DFT results

* MgGeP2 (magnesium germanium diphosphide) in P-4m2, -1% [100] uniaxial strain: HSE03 volume 21.8 Å³ per atom
* C3 V2 W2 in Imm2: PBEsol elastic Debye temperature 618.9 K
* Lu1 O6 Sb1 Sr2 in C2/m, in the unit cell of Sr2LuBiO6: r2SCAN theoretical smallest direct gap 4.043 eV
* Ag1 Al4 Cu1 in P4/mmm: HSE06 volume 17.2 Å³ per atom
* Nb8Ag in I4/mmm: vdW-DF2 density of states within about 0.2 eV of the Fermi level 1.090 states/eV per atom
* Cu1 Ni2 Ta1 in P4/mmm: OFR2 density of states within about 0.2 eV of the Fermi level 1.013 states/eV per atom, mean Fermi velocity 2.380 10⁵ m/s
* Ag2 Mg6 Pd1 in P-3m1: PBEsol phonon-limited resistivity at 300 K 5.7 μΩ cm
* ordered Sn0.125Si0.375Ge0.5 in P3m1: WC density of states within about 0.2 eV of the Fermi level 0.105 states/eV per atom